{"formula": "(112̄0)-oriented HfNbC₂ surface", "sg": "P6̄m2, #187", "case": "6.4 Å film", "xc": "r2SCAN meta-GGA", "density of states within about 0.2 eV of the Fermi energy [states/eV per atom]": 0.531}
{"formula": "Ag", "sg": "Fm-3m", "case": "(001) surface, 12.4 Å film", "xc": "BLYP", "density of states within about 0.2 eV of the Fermi energy [states/eV per atom]": 0.263}
{"formula": "(110)-oriented fluorite-type Al₂Cu surface", "case": "6.1 Å film", "xc": "PBE+D4", "remark": "doubtful", "density of states within about 0.2 eV of the Fermi energy [states/eV per atom]": 0.414}
{"formula": "(110)-oriented YAuPb surface", "sg": "F4̄3m, #216", "case": "7.1 Å film", "xc": "r2SCAN meta-GGA", "density of states within about 0.2 eV of the Fermi energy [states/eV per atom]": 0.859}
{"formula": "Ni₂MnGa", "sg": "I4/mmm, #139", "xc": "r2SCAN meta-GGA", "density of states within about 0.2 eV of the Fermi energy [states/eV per atom]": 0.375, "mean Fermi velocity ⟨vF⟩ [10⁵ m/s]": 6.352, "degree of spin polarisation around EF [%]": 2.05, "highest spin moment of any atom [Bohr magnetons]": 3.502, "expt.": "Ni2MnGa (tetragonal martensite): ordered moment 2.83 μB (for Mn, extrapolated to 0 K by fit, polarised neutron scattering)"}
{"formula": "platinum", "case": "(111) slab, about 12 Å thick, with Al for the outermost Pt", "xc": "GGA-PBEsol", "density of states within about 0.2 eV of the Fermi energy [states/eV per atom]": 0.651}
{"formula": "SnCuO₂", "sg": "P4mm, #99", "case": "nanosheet, 3 layers", "xc": "LDA (VWN)", "remark": "doubtful: the k-mesh, or the interpolation on it, may be too coarse", "density of states within about 0.2 eV of the Fermi energy [states/eV per atom]": 0.395}
{"formula": "(101̄0)-oriented MoRe surface", "sg": "R3̄m, #166", "case": "4.8 Å film", "xc": "GGA-PBE", "density of states within about 0.2 eV of the Fermi energy [states/eV per atom]": 1.224}
{"formula": "Cd2SSe", "sg": "P4/mmm", "case": "(110) surface, 8.3 Å film", "xc": "revPBE", "density of states within about 0.2 eV of the Fermi energy [states/eV per atom]": 0.101}
{"formula": "(101̄1)-oriented GST124 surface", "sg": "R3̄m, #166", "case": "11.0 Å film", "xc": "PW91", "remark": "doubtful", "density of states within about 0.2 eV of the Fermi energy [states/eV per atom]": 0.293}
{"formula": "titanium oxybromide", "sg": "Pmmn, #59", "case": "nanosheet, 2 layers", "xc": "DFT-LDA", "density of states within about 0.2 eV of the Fermi energy [states/eV per atom]": 0.515}
{"formula": "(101̄0)-oriented titanium aluminide surface", "sg": "P3̄m1, #164", "case": "5.1 Å film", "xc": "GGA-PBE", "density of states within about 0.2 eV of the Fermi energy [states/eV per atom]": 1.270}
{"formula": "(112̄0)-oriented NbMo₂CN₂ surface", "sg": "P3m1, #156", "case": "8.8 Å film", "xc": "r2SCAN meta-GGA", "density of states within about 0.2 eV of the Fermi energy [states/eV per atom]": 0.396}
{"formula": "(100)-oriented indium bismuthide surface", "sg": "P4/nmm, #129", "case": "14.9 Å film", "xc": "GGA-PBE", "density of states within about 0.2 eV of the Fermi energy [states/eV per atom]": 0.439}
{"formula": "Hf₂ZrNb₂S₁₀", "sg": "Cm, #8", "case": "nanosheet, 1 layer", "xc": "DFT-LDA", "remark": "doubtful", "density of states within about 0.2 eV of the Fermi energy [states/eV per atom]": 0.354}
{"formula": "Heusler Ni₂MnSn", "xc": "WC", "density of states within about 0.2 eV of the Fermi energy [states/eV per atom]": 0.625, "mean Fermi velocity ⟨vF⟩ [10⁵ m/s]": 4.602, "degree of spin polarisation around EF [%]": -24.10, "highest spin moment of any atom [Bohr magnetons]": 3.743}
{"formula": "Ti₂Te₂P", "sg": "R3̄m, #166", "case": "nanosheet, 1 layer", "xc": "DFT-LDA", "density of states within about 0.2 eV of the Fermi energy [states/eV per atom]": 0.529}
{"formula": "rock-salt HfN", "sg": "Fm-3m", "case": "(001) surface, 4.5 Å film", "xc": "GGA-PBEsol", "density of states within about 0.2 eV of the Fermi energy [states/eV per atom]": 0.454}
{"formula": "W₃Ge₂Si₄", "case": "(100) slab, about 12 Å thick ({112} on the underlying tetragonal axes), with Ta for the outermost Si", "xc": "DFT-LDA", "density of states within about 0.2 eV of the Fermi energy [states/eV per atom]": 0.385}
{"formula": "(100)-oriented ZrTiSn₂ surface", "sg": "Pmn2₁, #31", "case": "8.5 Å film", "xc": "GGA-PBEsol", "density of states within about 0.2 eV of the Fermi energy [states/eV per atom]": 0.846}
{"formula": "CoPtNi", "case": "(001) slab, about 13 Å thick ({0001} on the underlying hexagonal axes)", "xc": "WC", "density of states within about 0.2 eV of the Fermi energy [states/eV per atom]": 1.274, "degree of spin polarisation around EF [%]": -66.16, "highest spin moment of any atom [Bohr magnetons]": 1.943}
{"formula": "LiAlSi", "sg": "P4/nmm", "case": "(001) surface, 19.9 Å film", "xc": "GGA-PBEsol", "density of states within about 0.2 eV of the Fermi energy [states/eV per atom]": 0.172}
{"formula": "(112̄0)-oriented tantalum phosphide surface", "sg": "P6̄m2, #187", "case": "6.6 Å film", "xc": "GGA-PBEsol", "density of states within about 0.2 eV of the Fermi energy [states/eV per atom]": 0.549}
{"formula": "VS2", "sg": "P-3m1", "case": "sheet, 4 layers", "xc": "DFT-LDA", "density of states within about 0.2 eV of the Fermi energy [states/eV per atom]": 0.639}